Task: estimate the r²SCAN result for the (001) face of PrMgGe (space group I4/mmm, no. 139).
Answer: surface energy 0.71 J/m2

Q: What does r²SCAN give for the (100) face of Ca6Pt5 (space group C2/m, no. 12)?
A: The surface energy is 0.63 J/m2.

Q: What does r²SCAN give for the (100) face of iron orthogermanate (space group Fd-3m, no. 227) (remark: may be polar)?
A: The surface energy is 0.80 J/m2.

Q: What does r²SCAN give for the (112) face of Ag16Mg7SnGe8O32 (space group I-4, no. 82)?
A: The surface energy is 0.80 J/m2.

Task: estimate the r²SCAN result for the (102) face of TaPd12In3 (space group I4/mmm, no. 139).
Answer: surface energy 1.42 J/m2

Task: estimate the r²SCAN result for the (001) face of Y5Si4 (space group Cmce, no. 64).
Answer: surface energy 1.14 J/m2

Q: What does r²SCAN give for the (001) face of calcium fluoride (space group Pnma, no. 62)?
A: The surface energy is 0.66 J/m2.
Experiment gives CaF2 (Fm-3m) a surface energy of 0.45 J/m² (experimental).

Q: What does r²SCAN give for the (101) face of kesterite CuZn2InS4?
A: The surface energy is 0.75 J/m2.

Task: estimate the r²SCAN+rVV10 result for the (010) face of Ag2HgSnSe3S (space group P1, no. 1).
Answer: surface energy 0.39 J/m2

Task: estimate the r²SCAN result for the (10-12) face of Zr2V3Ru (space group P6_3/mmc, no. 194).
Answer: surface energy 2.47 J/m2

Q: What does r²SCAN give for the (201) face of Mo4N3 (space group C2/m, no. 12)?
A: The surface energy is 2.29 J/m2.

Q: What does r²SCAN+rVV10 give for the (210) face of BaCaBi3 (space group Pnna, no. 52)?
A: The surface energy is 0.53 J/m2.